Simulation summary

According to DFT-PBEsol, LuTlSe2 (space group R-3m) (on the lattice of ScTlSe2) has a lowest Γ-point phonon frequency excluding acoustic modes (imaginary reported as negative) of 50.79 cm-1.
At the rev-vdW-DF2 level, hexagonal tungsten carbide (space group P-6m2) shows a lowest Γ-point phonon frequency excluding acoustic modes (imaginary reported as negative) of 587.1 cm-1.
At the MACE-MPA-0 (machine-learned potential) level, CaY2FeO6 (space group R-3) shows a lowest Γ-point phonon frequency excluding acoustic modes (imaginary reported as negative) of 146.6 cm-1.
According to PET-OMAD-S (machine-learned potential), BaCaNI (space group Pmm2) has a lowest Γ-point phonon frequency excluding acoustic modes (imaginary reported as negative) of 27.81 cm-1.
According to DFT-PBEsol, ScInAl2N4 (space group P2/m) has a lowest Γ-point phonon frequency excluding acoustic modes (imaginary reported as negative) of 151.9 cm-1, an average high-frequency dielectric constant of 7.635 and a long-wavelength refractive index n∞ averaged over polarisation directions of 2.763.
According to PET-OMat-S (machine-learned potential), TaRuRhCo (space group Pmmm) (uniaxial [010] strain of +3%) has a lowest Γ-point phonon frequency excluding acoustic modes (imaginary reported as negative) of 116.0 cm-1.
According to PET-OMAD-S (machine-learned potential), TaVS5 (space group Pm) has a lowest Γ-point phonon frequency excluding acoustic modes (imaginary reported as negative) of -37.34 cm-1.
At the DFT-PBEsol level, cadmium zirconate (space group R3c) shows a lowest Γ-point phonon frequency excluding acoustic modes (imaginary reported as negative) of 86.01 cm-1.
According to TPSS, YGaN2 (space group R-3m) has a lowest Γ-point phonon frequency excluding acoustic modes (imaginary reported as negative) of 88.32 cm-1.
According to DFT-PBEsol, HfTiO4 (space group I-4m2) (+1% uniaxial strain along [001]) has a lowest Γ-point phonon frequency excluding acoustic modes (imaginary reported as negative) of -90.20 cm-1.
According to SevenNet-0 (machine-learned potential), rutile magnesium fluoride (space group P4_2/mnm) (uniaxial [100] strain of -3%) has a lowest Γ-point phonon frequency excluding acoustic modes (imaginary reported as negative) of 96.39 cm-1.
According to PET-OMAD-S (machine-learned potential), SnGeTe2 (space group R3m) has a lowest Γ-point phonon frequency excluding acoustic modes (imaginary reported as negative) of 36.02 cm-1.
According to PET-MAD-S 1.6 (machine-learned potential), Sc3Y3AlN7 (space group Cm) has a lowest Γ-point phonon frequency excluding acoustic modes (imaginary reported as negative) of 116.1 cm-1.
At the PET-MAD-S 1.6 (machine-learned potential) level, Ga4Al3P7 (space group R3m) shows a lowest Γ-point phonon frequency excluding acoustic modes (imaginary reported as negative) of 46.00 cm-1.
According to GFN1-xTB (tight binding), PbGeSi14 (space group P-42m) has a lowest Γ-point phonon frequency excluding acoustic modes (imaginary reported as negative) of 54.30 cm-1.
According to DFT-PBE, Pb4P (space group I4/mmm) has a lowest Γ-point phonon frequency excluding acoustic modes (imaginary reported as negative) of 15.32 cm-1.
At the r2SCAN+rVV10 level, 2H delafossite copper indium oxide ((0001)-plane biaxial strain: -2.4%) shows a lowest Γ-point phonon frequency excluding acoustic modes (imaginary reported as negative) of 37.01 cm-1.
According to MACE-MPA-0 (machine-learned potential), AlCu2InO4 (space group P2/m) has a lowest Γ-point phonon frequency excluding acoustic modes (imaginary reported as negative) of 91.03 cm-1.
At the DFT-PBE level, CdHgS2 (space group P-4m2) (-2.25% (001) biaxial strain, out-of-plane dimension fixed) shows a lowest Γ-point phonon frequency excluding acoustic modes (imaginary reported as negative) of 29.67 cm-1.
At the PBE+D3(BJ) level, Sr4GeBr4 (space group P-43m) shows a lowest Γ-point phonon frequency excluding acoustic modes (imaginary reported as negative) of 35.50 cm-1.
At the PET-OMAD-S (machine-learned potential) level, GeInSbSe4 (space group I-4m2) shows a lowest Γ-point phonon frequency excluding acoustic modes (imaginary reported as negative) of -98.27 cm-1.
At the DFT-PBE level, TiNbAl6 (space group Cmmm) (uniaxial [100] strain of -1.5%, laterally clamped) shows a lowest Γ-point phonon frequency excluding acoustic modes (imaginary reported as negative) of 157.8 cm-1.
At the rVV10 level, AlB2N3 (space group Fmm2) shows a lowest Γ-point phonon frequency excluding acoustic modes (imaginary reported as negative) of 95.86 cm-1.
According to PET-MAD-S 1.6+D3(BJ) (machine-learned potential), Ga5Al3S8 (space group P3m1) has a lowest Γ-point phonon frequency excluding acoustic modes (imaginary reported as negative) of 15.76 cm-1.